reaction Ru(dmpd)* → Ru(CH3C(CH)CHC(CH2)CH3)* + H* on Ru(0001), dmpd: 2,4-dimethylpentadienyl
functional: RPBE//rev-vdW-DF2
remark: this method puts whole depositions too far uphill
reaction energy (each species adsorbed separately): -0.18 eV

amorphous SiO2 with 4.1×10¹⁴ OH/cm², reaction O-H* + Hf(NMe2)4 → O-Hf(NMe2)3* + HNMe2 (Hf(NMe2)4 = tetrakis(dimethylamido)hafnium) at a full inhibitor layer of butyltrihydroxysilane (bound by Si(nBu)(OH)3 + H* → SiC4H11O2* + H2O; 2.8 per nm²), slab cell with a surface area of 1.45 nm²
functional: rev-vdW-DF2//r²SCAN+rVV10
remark: not checked against measurements; one patch of a glass that a learned potential made; the slab has a lower form
reaction energy (from the separated reactants to the adsorbed products): -0.81 eV

MoCl2* → MoCl* + Cl* on Mo(110) precovered with 7.1 Cl/nm², lateral cell area: 1.12 nm²
functional: rev-vdW-DF2
remark: this method puts whole depositions too far uphill; the layer rearranges into a higher form than its reference, and a lower one may exist
reaction energy (each species adsorbed separately): 0.00 eV

the reaction Ir(EtCp)(CO)2* → Ir(cyclo[C(CHCH3)CHCHCHCH])(CO)2* + H* on Ir(111)
functional: optB88-vdW//rev-vdW-DF2
remark: this method puts whole depositions too far uphill
reaction energy (each species adsorbed separately): -0.53 eV

clean C54-TiSi2(001) surface, reaction Hf(NEtMe)4 → C12H31HfN4* + H* (by C-H scission, with further changes of bonds; Hf(NEtMe)4 = tetrakis(ethylmethylamido)hafnium), slab cell with a surface area of 1.57 nm²
functional: RPBE//r²SCAN+rVV10
remark: not checked against measurements; other bonds change too; the slab has a lower form
reaction energy (from the separated reactants to the adsorbed products): 0.99 eV

SiHBr2(ads) → SiHBr(ads) + Br(ads) on hexagonal MoSi2(10-11) (Si termination)
functional: optB88-vdW//rev-vdW-DF2
remark: not checked against measurements; the surface itself rearranges
reaction energy (each species adsorbed separately): -0.79 eV

Ti(CH3C(CH2)CH3)Cl3(ad) → TiCl3(ad) + CH3C(CH2)CH3(ad) on Al3Ti(110) (Al-terminated)
functional: r²SCAN+rVV10//rev-vdW-DF2
remark: this method puts whole depositions too far uphill; may include the slab's own magnetism
reaction energy (each species adsorbed separately): 0.10 eV

Si(111) with one F bonded to every outermost Si atom, etch step (*Si)SiF3 + F2(g) → *SiF + SiF4(g) (F2 breaking the last Si-Si back bond; once the site has reacted with 2 F2), A = 1.15 nm² per surface cell
functional: r²SCAN+rVV10
remark: not checked against measurements; an adsorbed atom starts beneath the surface; other bonds change too; the product probably lies well above its usual form
reaction energy (from the separated reactants to the separated products): -6.89 eV

surface decomposition of CHCHC* to CHCC* + H* on the Al termination of Al3Ta(110)
functional: r²SCAN+rVV10//rev-vdW-DF2
remark: not checked against measurements
reaction energy (each species adsorbed separately): 0.27 eV

CH3C(CH3)OH* → CH3C(CH3)O* + H* on Rh(111)
functional: rev-vdW-DF2
remark: not checked against measurements
reaction energy (each species adsorbed separately): -0.29 eV